Calculated properties

Formula  Space group  Method  Result  experiment
D03 YMg₃  Fm3̄m  DFT (PBE)  enthalpy of formation -0.09 eV atom⁻¹  -
monoclinic LiYMn₂S₄  P2/m  r2SCAN meta-GGA  atomic volume 18.9 Å³ per atom  -
wurtzite CdS  P63mc  r2SCAN meta-GGA  enthalpy of formation -0.81 eV atom⁻¹  formation enthalpy = -144 kJ/mol (298 K)
monoclinic Cu₂SiSe₃  Cc  HSEsol  calculated energy band gap 1.54 eV  -